Simulation summary

TiMo$_3$Se$_6$Te$_2$ in Imm2 (at 4 GPa) was studied in r2SCAN+D3(BJ), where its density of states within about 0.4 eV of the Fermi level equals 0.382 states/eV per atom. Within r2SCAN+rVV10, MgV$_5$O$_{12}$ in C2 (under uniaxial strain of +2% in the [100] direction) is found to have a magnetic moment of 0.17 μB per atom.